## ordered Pd2Sb0.5As0.5 [Cmc21, orthorhombic]
DFT (r2SCAN) results
mean atoms-in-molecules (AIM) basin volume for Pd: 16.5 Å3
mean atoms-in-molecules (AIM) basin volume for Sb: 18.8 Å3
mean atoms-in-molecules (AIM) basin volume for As: 14.9 Å3

## IrY8Zn2 [C2/m, monoclinic]
DFT (r2SCAN) results
Drude plasma frequency: 1.99 eV
root-mean-square Fermi velocity: 2.81 ×10⁵ m/s
λ × ρ0: 36.7 ×10⁻¹⁶ Ω m²
smallest intraband plasma frequency: 1.71 eV
maximum plasma energy ħω_p: 2.29 eV
ρλ along the most favorable axis: 29.3 ×10⁻¹⁶ Ω m²